crystal; space group; case; theory; remark; energy of formation [eV]
Mg-Hf-Cu-Zn compound MgHfCuZn; F-43m; neutral magnesium monovacancy, 32-atom cell, from the pure elements; MACE-MPA-0 (machine-learned potential); -; 1.98
Mg-Ag-Zn compound Mg5Ag4Zn; P4/mmm; neutral zinc monovacancy, 40-atom cell, from the pure elements; r2SCAN; doubtful; 0.47